DFT results

r2SCAN+rVV10 predicts that tetragonal Au1 Br1 O1 Rb4 (#107) has a density of states effective mass for electrons of 2.7 m_0, an effective DOS N_c (T = 300 K) of 1.1e+20 per cm³, a splitting between the lowest and second-lowest conduction bands of 1.12 eV, a hole effective mass of 1.4 m_0, a hole density-of-states effective mass of 6.6 m_0 and an effective density of states in the valence band at room temperature of 4.3e+20 per cm³.

r2SCAN+rVV10 gives In2Te3 (Cc) a density of states effective mass for electrons of 0.14 m_0, an effective DOS N_c (T = 300 K) of 1.3e+18 per cm³, a splitting between the lowest and second-lowest conduction bands of 0.06 eV, a hole effective mass of 0.59 m_0, a hole density-of-states effective mass of 0.93 m_0 and an effective density of states in the valence band at room temperature of 2.2e+19 per cm³. When In2Te3 (α, F-43m) is measured, the hole mass is 1.23 m_e.

r2SCAN+U gives triclinic Cr2 Mn3 Ni1 O24 P6 (#1) a density of states effective mass for electrons of 6.2 m_0, an effective DOS N_c (T = 300 K) of 3.9e+20 per cm³, an energy offset of the next same-spin conduction band of 0.01 eV, a ΔE from CBM to opposite-spin CBM of 0.61 eV, a hole effective mass of 3.2 m_0 and a hole density-of-states effective mass of 2.5 m_0.

DFT-r2SCAN predicts that orthorhombic Ga4 Mg1 S7 (#31) has a density of states effective mass for electrons of 0.32 m_0, an effective DOS N_c (T = 300 K) of 4.6e+18 per cm³, a splitting between the lowest and second-lowest conduction bands of 0.62 eV, a hole effective mass of 1.6 m_0, a hole density-of-states effective mass of 5.0 m_0 and an effective density of states in the valence band at room temperature of 2.8e+20 per cm³.